Simulation summary

Within r2SCAN+rVV10, an unsupported 6-cation-layer (100) slab cleaved from ferroelectric o-ZrO2 (Pca21) (P ∥ c, 1 HCl(ads) per face, 26 Å² cell) (remark: not checked against measurements; the bare film is only metastable; sensitive to the arrangement of H) is found to have a change in ionization potential relative to the bare film (from the bulk VBM, averaged over both surfaces) of 0.66 eV.
Within r2SCAN+rVV10, an unsupported (101) nanosheet comprising 5 cationic layers of t-HfO2 (P42/nmc) (indexed with a = 3.6 Å, b = 3.6 Å, c = 5.2 Å, coverage of 4 H2O per 45 Å² on each surface) (remark: not checked against measurements; the bare film is only metastable; it may have no barrier to the lower form; some molecules are loosely bound and turn easily; sensitive to the arrangement of H; only metastable) is found to have a change in ionization potential relative to the bare film (from the bulk VBM, averaged over both surfaces) of -1.31 eV.